| Crystal | Space group | System | Functional | Remark | Result |
|---|---|---|---|---|---|
| wurtzite GaN | P63mc | Mg on Ga's site next to a vacancy of N, net spin 0 μB at charge +2 and 1 μB at charge +1 | DFT-HSE06 | one charge is never the lowest (negative U) | total mass-weighted distortion ΔQ (+2/+1) 3.78 amu^½ Å; maximum displacement of any atom between the q = +2 and q = +1 geometries 0.25 Å |
| Ru adatom at a close-packed Au(100) step | - | - | transition-state theory on RPBE with r2SCAN+rVV10's prefactor | the same calculation in r2SCAN+rVV10 missed its lab check on barriers; the adatom is metastable, as it's lower once it enters or rearranges the surface; the prefactor is assumed, and may be tenfold off; only a scale, as the barrier is under 3 kT | per-path rate constant for interlayer exchange down the step at 100 °C 3.4e+11 s⁻¹; per-path rate constant for interlayer exchange down the step at 250 °C 6.9e+11 s⁻¹; per-path rate constant for interlayer exchange down the step at 400 °C 1e+12 s⁻¹ |